DFT results

Within r2SCAN+rVV10, a freestanding Hf0.5Zr0.5O2 membrane with (111) faces and 3 cation layers, derived from the polar oIII polymorph (Pca2_1) (polarization along c, alternating Hf and Zr planes, 1×2 supercell, 1 O²⁻ moved from the negative to the positive surface per 91 Å² cell) (remark: not checked against measurements) is found to have an effective co-ordination number of cation layer 1, counting inwards from the face with positive bound polarisation charge of 5.5, an effective co-ordination number of cation layer 2, counting inwards from the face with positive bound polarisation charge of 6.5 and an effective co-ordination number of cation layer 3, counting inwards from the face with positive bound polarisation charge of 5.6.
Within r2SCAN+rVV10, an unsupported (110) thin film of polar orthorhombic HfO2 (space group Pmn21) with a thickness of 4 metal-atom layers (hkl relative to a 3.4 Å × 5.1 Å × 3.8 Å cell, unpassivated) (remark: not checked against measurements) is found to have an effective coordination number (ECoN) of cation layer 1, counted from the surface (average of the two surfaces) of 5.65 and an effective coordination number (ECoN) of cation layer 2, counted from the surface (average of the two surfaces) of 6.7.
a free-standing (001) slab of tetragonal (P42/nmc) ZrO2 with 6 cation layers (planes indexed in a 3.6 × 3.6 × 5.2 Å lattice, strained by +3% along both in-plane axes, bare surfaces, constrained to retain its symmetry) was studied in r2SCAN+rVV10 (remark: not checked against measurements; keeps its phase only while its symmetry is held), where its effective coordination number (ECoN) of cation layer 1, counted from the surface (average of the two surfaces) equals 4.5, its effective coordination number (ECoN) of cation layer 2, counted from the surface (average of the two surfaces) equals 5.5 and its effective coordination number (ECoN) of cation layer 3, counted from the surface (average of the two surfaces) equals 6.0.